Simulation summary

HfZrMo2Si2 (Pmn21)
functional: HSE06 hybrid DFT
remark: doubtful: it includes the strain energy of another functional's geometry
ΔH_mix relative to HfMoSi (Pnma) and ZrMoSi (Pnma): 0.151 meV atom⁻¹